Calculated properties

rev-vdW-DF2 gives Ni/Si-terminated NiSi(111) with an adlayer of C atoms (A = 1.16 nm²) (remark: not checked against measurements) a ΔEf per adsorbate at 0.9 nm^-2 vs. CH4(g) and H2(g), mean of 1.96 eV and a ΔEf per adsorbate at 5.2 nm^-2 vs. CH4(g) and H2(g), mean of 1.97 eV. rev-vdW-DF2 predicts that an adlayer of MoCp on Si-terminated hexagonal MoSi2(10-11) (A = 1.78 nm²) (remark: not checked against measurements; the surface itself rearranges; may be far too high, as forms that rebuild the surface were set aside) has a ΔEf per adsorbate at 3.9 nm^-2 vs. Mo(s), CH4(g), H2(g), mean of 4.72 eV.